Calculated properties

the SiF3-CH2NH2 cluster (modelling a low-k film, as deposited or after a plasma) undergoing Si-C bond cleavage by OH⁻ in water (3 extra explicit H2O, [etchant] = 1 M, associative pathway) was studied in ωB97M-V/SMD//B3LYP-D4 (remark: this method missed its lab check), where its electronic energy of the product complex relative to the isolated reactants equals -253.7 kJ/mol. Within ωB97M-V/SMD//B3LYP-D4, the H3PO4-assisted Si-O hydrolysis step in aqueous etching of SiO2 (modeled by the SiF3-OSi(OSiH3)3 cluster) (3 extra explicit H2O, [etchant] = 1 M, associative pathway) (remark: this method missed its lab check) is found to have an electronic energy of the product complex relative to the isolated reactants of -42.4 kJ/mol. Within ωB97M-V/SMD//B3LYP-D4, the aqueous cleavage of the Si-Si bond of SiH(NH2)2-SiH3 (a cluster model of silicon-rich nitride) by F⁻ (3 extra explicit H2O, [etchant] = 1 M, associative pathway) (remark: this method missed its lab check) is found to have an electronic energy of the product complex relative to the isolated reactants of -144.2 kJ/mol. neutral Si–Ge bond hydrolysis in Si(GeH3)(OH)2–GeH3 (SiGe cluster model) in water (microsolvated by 2 additional waters, in pure water, associative channel) was studied in ωB97M-V/SMD//B3LYP-D4 (remark: this method missed its lab check), where its electronic energy of the product complex relative to the isolated reactants equals -126.6 kJ/mol. Within ωB97M-V/SMD//B3LYP-D4, the scission of the Si-N bond of SiF3-NHSiF3 (a Si3N4 model cluster) by OH⁻ in aqueous solution (3 extra explicit H2O, [etchant] = 1 M, associative pathway) (remark: this method missed its lab check) is found to have an electronic energy of the product complex relative to the isolated reactants of -196.0 kJ/mol. Within ωB97M-V/SMD//B3LYP-D4, Mo-O bond breaking by H3PO4(aq) in MoO3 modeled as a MoO2(OH)-OMoO2OH cluster (pathway with the entering group first bound to the metal, at 1 M etchant with 2 more explicit waters) (remark: this method missed its lab check; includes the metal's uptake of water; the metal may hold too few waters; forms with a further bridge, which can be much lower, were left out) is found to have an electronic energy of the product complex relative to the isolated reactants of -66.4 kJ/mol.